Sc5C3N (space group P63mc) (+4.5% shear strain between [0001] and [1-100]) was studied in PBEsol (remark: doubtful: differences from other cells or methods may come from unequal k-meshes, smearings or other settings; without LO-TO splitting), where its highest optical phonon frequency at Γ equals 637 1/cm.